Calculations on gold incorporated on the nickel sublattice in CaF2-type NiSi₂ (substitution level 1/8) with SCAN yield a mean density of states in a window of roughly ±0.4 eV centred on E_F of 0.301 states/eV per atom.
Calculations on CuCoAl2 (P4/mmm) with LDA yield a mean density of states in a window of roughly ±0.4 eV centred on E_F of 0.429 states/eV per atom.
With PBEsol, we obtain for Zr4As5P3 (Pm) a mean density of states in a window of roughly ±0.4 eV centred on E_F of 0.186 states/eV per atom.
Calculations on Ag1 Cu1 In4 (#97) with PBE yield a mean density of states in a window of roughly ±0.4 eV centred on E_F of 0.392 states/eV per atom.
Calculations on Hf1 N4 Nb2 Ta1 (#25) with vdW-DF-C09 yield a mean density of states in a window of roughly ±0.4 eV centred on E_F of 0.299 states/eV per atom.
Calculations on A15 V₃Sn (#223) with LDA (remark: doubtful) yield a mean density of states in a window of roughly ±0.4 eV centred on E_F of 1.251 states/eV per atom.
Calculations on silver incorporated on the magnesium sublattice in ordered Mg₀.₅Cd₀.₅Sc₂Al (#166) (substitution level 1/4) with r2SCAN yield a mean density of states in a window of roughly ±0.4 eV centred on E_F of 0.663 states/eV per atom.
Calculations on zinc incorporated on the gold sublattice (site 2 of 3) in Au5 Cu1 Sn6 (#148) (20% Zn-doped) with PBEsol yield a mean density of states in a window of roughly ±0.4 eV centred on E_F of 0.365 states/eV per atom.
With r2SCAN, we obtain for Ag7 Au2 In2 Sn1 (#38) a mean density of states in a window of roughly ±0.4 eV centred on E_F of 0.253 states/eV per atom.
With LDA, we obtain for oxygen incorporated on the carbon sublattice in C1 N1 Ti2 (#166) (substitution level 1/7) a mean density of states in a window of roughly ±0.4 eV centred on E_F of 0.320 states/eV per atom.
With PBE, we obtain for In2 Li1 Mg2 Ni3 (#115) a mean density of states in a window of roughly ±0.4 eV centred on E_F of 0.520 states/eV per atom and an E_mix (ref. MgNi₂In and MgLi₂In, both Fm-3m) of -9.611 meV per atom.
With PBE+D3, we obtain for In substituting for Ge in GeCu2O4 (Fddd) (1 in 4) a mean density of states in a window of roughly ±0.4 eV centred on E_F of 0.490 states/eV per atom.
With r2SCAN, we obtain for indium incorporated on the tin sublattice in Co1 O2 Sn1 (#166) (substitution level 1/7) a mean density of states in a window of roughly ±0.4 eV centred on E_F of 0.142 states/eV per atom.
With PBEsol, we obtain for oxygen incorporated on the carbon sublattice in C1 N3 Ti4 (#166) (substitution level 1/4) a mean density of states in a window of roughly ±0.4 eV centred on E_F of 0.381 states/eV per atom.
With PBEsol, we obtain for selenium incorporated on the nitrogen sublattice (next to 4 Hf and 2 Nb) in Hf3 N4 Nb1 (#221) (12.5% Se-doped) a mean density of states in a window of roughly ±0.4 eV centred on E_F of 0.404 states/eV per atom.
With WC, we obtain for Co1 Nb2 Ru3 Ti2 (#69) a mean density of states in a window of roughly ±0.4 eV centred on E_F of 0.755 states/eV per atom, a DOS spin polarization near E_F of 14.19 % and a max. atomic spin moment m_s of 1.397 μ_B.